Computed values

F-covered Re(0001) (3.8 F atoms per nm² on the terrace), etch step *ReF3 + *F → ReF4(g) (the Re is an adatom, and takes F from the terrace), A = 1.05 nm² per surface cell
functional: r2SCAN+rVV10
remark: not checked against measurements
reaction energy (to the adsorbed product in its lowest form found): 0.20 eV

a-InGaZnO4 (cooling rate 270 K/ps), without defects
functional: r2SCAN with semicore states
remark: such values missed their lab check; a learned potential made the glass
mean size of the quadrupole coupling C_Q of ¹⁷O (mean over 8 quenched samples): 3.75 MHz
mean size of the quadrupole coupling C_Q of ¹⁷O (lowest of 8 quenched samples): 3.50 MHz
mean size of the quadrupole coupling C_Q of ¹⁷O (highest of 8 quenched samples): 4.04 MHz
scatter (1σ) of the mean size of the quadrupole coupling C_Q of ¹⁷O (over 8 quenched samples): 0.16 MHz
mean size of the quadrupole coupling C_Q of ⁶⁷Zn (mean over 8 quenched samples): 24.6 MHz
mean size of the quadrupole coupling C_Q of ⁶⁷Zn (lowest of 8 quenched samples): 19.8 MHz

zircon-type HfSiO4, Si-site vacancy, spin state with total moment 1 μB for defect charge -3 and 0 μB for defect charge -4, metastable form of the defect at charge -4
functional: DD-r2SCAN + one-dimensional multiphonon theory with HSE06 coupling
remark: one charge is never the lowest (negative U); from an extrapolated curve; other routes probably dominate; depends on where the coupling is taken; such values missed their lab check badly, and real capture can be far faster
direct multiphonon capture cross-section at 300 K (hole capture at charge -4): 2.2e-24 cm²

La-substituted wurtzite Al0.83Sc0.17N (8.33% cation-site substitution), fully relaxed, one Al36Sc8La4N48 SQS, lowest unconstrained polarization switching pathway found for 48 f.u.
functional: r2SCAN+rVV10
remark: not checked against measurements
switching barrier: 55.8 meV per formula unit

RhSi [Pnma], (102) surface, outer planes as cut: Si/Rh/Si/Rh at depths of 0.0/0.1/0.4/0.9 Å, axes: 5.6 × 3.1 × 6.4 Å
functional: RPBE//rev-vdW-DF2
remark: not checked against measurements
surface energy: 2.25 J/m2

Cu2O [Pn-3m], Si incorporated on the O sublattice
functional: G0W0 from r2SCAN + r2SCAN relaxation energies
remark: spin-orbit coupling matters here, and is left out; a charge may not be stable; the carriers probably lie mostly on the host's atoms; not converged with the cell's size; not checked against measurements
transition level above valence band (0/-1): 1.23 eV
transition level above valence band (-1/-2): 1.52 eV

hexagonal La2O3 [P-3m1], Mn on La's site, net spin 3 μB at charge +1 and 4 μB at charge 0, in a metastable form at charge 0
functional: HSE06
remark: one charge is never the lowest (negative U); from an extrapolated curve; such barriers missed their lab check, and real ones can be far lower
classical capture barrier from the configuration-coordinate curves (electron capture at charge +1): 0.59 eV

gas-phase reaction SiMe3(NMe2) + HF → SiMe3F + HNMe2
functional: PBE0-D3(BJ)
remark: not checked against measurements; the barrier from the reactants' complex may be much higher
activation enthalpy at 298 K (one step, from separated reactants): 10.0 kJ/mol
activation entropy at 298 K and 1 bar (one step, from separated reactants): -152 J/(mol K)